Calculated properties

AlAs (aluminum arsenide), point defect P_Al | DD-RSH-CAM | distance between P and its nearest neighbor As in the -1 charge state: 2.39 Å | Δr(P) from the lattice site, q = -1: 1.15 Å
low quartz (silica), P_Si-V_O complex, most favourable atomic arrangement for each defect charge | HSE06 (remark: the supercell may bias an open shell's anisotropy; not checked against measurements) | change in defect formation energy at -1.5% volumetric strain under hydrostatic deformation, charge state 0: -26 meV | change in defect formation energy at +1.5% volumetric strain under hydrostatic deformation, charge state 0: 22 meV | formation energy at -2% (001) biaxial strain relative to the unstrained crystal, q = 0: -126 meV | strain-induced shift in formation energy for the lowest-energy defect orientation, uniaxial stress along [100], -1% strain, q = 0: -46 meV | strain-induced shift in formation energy for the lowest-energy defect orientation, uniaxial stress along [100], +1% strain, q = 0: 11 meV
H at the Σ5 (310)[001] symmetric tilt grain boundary of Rh (fcc), interstitial solute, 4.38×10¹⁴ atoms/cm² | r2SCAN | smallest distance between an hydrogen atom and any rhodium atom: 1.85 Å | Bader charge of the H solute: -0.13 e | Δδ_n (normal expansion, relative to clean GB): 0.09 Å
adsorbate-free CoSi2(111) cut to expose an intact Si-Co-Si sandwich layer, surface Co atom (bonded to 7 Si, and to Zr of the adsorbate; 0.6 Å below the adsorbate-free surface's top heavy atom; one of 3 alike) beside reacted ZrCl4 (split into Cl3Zr (on Co and Si) and Cl (on Co and Si)), coverage 0.91 × 10¹⁴ cm⁻² | RPBE ΔSCF on r2SCAN+rVV10 geometries (remark: its lab check passed, but had no case like this; other products may be lower) | Co 2p3/2 binding energy shift relative to the substrate peak: -0.14 eV
polar Pca2₁ phase of ZrO2 with 6.25 cat.% Ge, (111) film, biaxial strain ε = -2%, one quasi-random cation arrangement in a Zr30Ge2O64 cell | r2SCAN+rVV10 | density: 6.120 g/cm^3 | effective phonon frequency of the polar modes: 287 1/cm
H-terminated Si(111) (one H per surface Si atom), etch step (*Si)3Si• + SF6(g) → (*Si)3SiF + SF5(g) (the dangling bond taking F from SF6), 1.15 nm² surface cell | HSE06-D3(BJ)//r2SCAN+rVV10 (remark: its k-points omit Γ, so the gap may be too wide) | E_LUMO − E_vac of the slab (after the step, any gaseous product desorbed): -3.66 eV
unimolecular decomposition of GaOBr(g) to GaBr(g) and O(g) | ωB97M-V//ωB97X-D3(BJ) (remark: not checked against measurements) | BDE at 0 K: 2.94 eV
the reaction Ni(dmap)* + O* → Ni(CH3N(CH3)CH2C(CH3)O)* + OH* on Ni(111), dmap: 1-dimethylamino-2-propoxide | harmonic transition-state theory on RPBE//rev-vdW-DF2 | log10 of the forward rate constant in s⁻¹ at 200 °C, per site at unit coverages: 1.4 | log10 of the forward rate constant in s⁻¹ at 300 °C, per site at unit coverages: 3.5 | log10 of the forward rate constant in s⁻¹ at 400 °C, per site at unit coverages: 4.9 | base-10 logarithm of the per-site reverse rate constant in s⁻¹ at 300 °C and unit coverages: 3.5
InGaZnO4 (amorphous, low density, 5.24 g/cm³), Zn atom (bonded to 4 O; 3.89 Å from the defect) at interstitial H (charge -1; as a hydroxyl; nearest metals Ga at 2.4 Å, Zn at 2.5 Å, Zn at 2.5 Å, In at 2.6 Å and In at 3.1 Å) | r2SCAN (remark: not checked against measurements; a learned potential made the glass; metals trap two of the electrons, and in HSE06 such forms are almost never as stable as charge +1; includes a lasting rearrangement of the glass; without the cell's charged background, about 0.2 eV higher per unit of positive charge; with the core hole its sign may differ) | initial-state Zn 1s core-level binding energy shift relative to the Zn average in the defect-free film: -0.13 eV | initial-state Zn 1s core-level binding energy shift relative to the same atom in the defect-free structure: 0.02 eV
Si0.5Ge0.5(100)-(2×1):H with one H per dimer atom, C atom (in C2H5Zn; bonded to 2 H, C and Zn) of reacted ZnEt2 (split into C2H5Zn (on Ge) and C2H5 (on Si)), coverage 0.82 × 10¹⁴ cm⁻² | r2SCAN ΔSCF on r2SCAN+rVV10 geometries (remark: not checked against measurements; one random arrangement of the alloy; other products may be lower; a charge-transfer final state, so the main line may lie higher) | core-level C 1s binding-energy shift (relative to C bonded to 2 H, C and Zn in gaseous ZnEt2): -0.87 eV | final-state (screening) part of the C 1s shift (relative to C bonded to 2 H, C and Zn in gaseous ZnEt2): -1.54 eV
a-GaF3, reaction Ga* + 3 F* + 3 HCl(g) → Ga vacancy + GaCl3(g) + 3 HF(g) at a top Ga atom (originally bonded to 5 F), 1.39 nm² surface cell | rev-vdW-DF2//r2SCAN+rVV10 (remark: r2SCAN+rVV10 missed its lab check on which materials etch; one site of one small amorphous model) | overall reaction energy per atom removed: 1.34 eV
bare Mo(110) surface, reaction [C5H7O2]* + Mo(C6H6)2 → [C5H7O2]Mo(C6H6)* + C6H6 at a full inhibitor layer of acetylacetone (enol) (bound by Hacac → C5H7O2* + ½ H2; 3.3 per nm²), 1.54 nm² supercell, gas pressure 10 Pa | transition-state theory on rev-vdW-DF2//r2SCAN+rVV10 (remark: not checked against measurements; a structure isn't fully relaxed; from a constrained structure, not a true saddle; the separated products may be too high; the true top may be higher; with estimated vibrations) | log10 of the site-normalized net reaction rate in s⁻¹ at 150 °C, with competing channels neglected: -19.5 | log10 of the site-normalized net reaction rate in s⁻¹ at 250 °C, with competing channels neglected: -15.2 | log10 of the site-normalized net reaction rate in s⁻¹ at 350 °C, with competing channels neglected: -12.3
hexagonal SiC (silicon carbide) (space group #186), SSSF (1,3) on (0001), 4H, Zhdanov sequence along the outward normal of the Si face | PBEsol on r2SCAN geometries | fault-induced potential step ΔV (electron potential energy), crossing towards the cation face: -0.001 eV
SiGe (space group F-43m) doped with 8.7×10²⁰ cm⁻³ In occupying 3.7% of the Si sublattice, ordered-alloy model without spin-orbit coupling, periodic arrangement of neutral dopant atoms, undoped bulk r2SCAN cell dimensions | TASK on r2SCAN geometries (remark: not checked against measurements) | position of the L conduction-band minimum relative to E_c before doping: 0.541 eV | doping-induced shift of the L valley relative to the conduction band edge: 0.002 eV
clean C54-TiSi2(001) surface, reaction [C4H9S]* + MoCl5 → Cl* + [C4H9S]MoCl4 at a full inhibitor layer of butanethiol (bound by BuSH → C4H9S* + H*; 5.1 per nm²), less one molecule per cell,, 1.57 nm² supercell, gas pressure 10 Pa | transition-state theory on r2SCAN+rVV10 (remark: not checked against measurements; no saddle was found; the products lie above the transition state; the slab has a lower form; with estimated vibrations) | base-10 logarithm of the reactive sticking coefficient, 400 °C: -0.1
hybrid organosilica glass (SiCOH) with CH2 substituted for one in four bridging oxygens (simulation cell Si32C16O48H32), reaction Si-O + HF → Si-F + H-O of one molecule with one Si-O bond, once the molecule has reacted with one 1.62 Å bond chosen for a low TS, where the attacked Si had bonds to 3 O and 1 C, and the leaving O to 2 Si with a bond angle of 127° | r2SCAN+rVV10 (remark: the glass is a bond-switching model; the attacked bond doesn't fully break) | net charge on the attacked Si by Bader partitioning: 3.17 e | QTAIM charge of the leaving O atom: -1.54 e | q_Bader(F of the molecule): -0.87 e | Bader charge of the transferred hydrogen: 0.68 e